Computed values

compound, symmetry, method, result
U2PH2S, P-3m1, r2SCAN, Bader volume averaged over U sites 19.0 Å³; Bader volume averaged over P sites 22.9 Å³; Bader volume averaged over H sites 6.1 Å³; Bader volume averaged over S sites 22.2 Å³
Zr2TiRh4As4, Pm, r2SCAN, plasma energy 1.81 eV; RMS Fermi velocity 1.68 ×10⁵ m/s; product of electrical resistivity ρ and carrier mean free path λ 28.6 ×10⁻¹⁶ Ω m²; minimum plasma frequency 1.29 eV; ħω_p (max) 2.45 eV; product of bulk resistivity and mean free path (ρ0λ) along the optimal axis 17.9 ×10⁻¹⁶ Ω m²
CaLuNi2Al4, Amm2, r2SCAN, volume-normalized absorption cross section of a small nanosphere in water (400–700 nm) 17 μm²/μm³; volume-normalized absorption cross section of a small nanosphere in water (700–1350 nm) 6.7 μm²/μm³
Y3Sc2Mg3, Immm, r2SCAN, average Y Bader charge 0.76 e; average Sc Bader charge 0.39 e; average Mg Bader charge -1.02 e